Simulation summary

Within PBEsol, CsKBr2 in P-3m1 is found to have a lowest optical phonon at the zone centre (negative if imaginary) of 53.39 cm⁻¹ and a mean electronic relative permittivity of 2.667.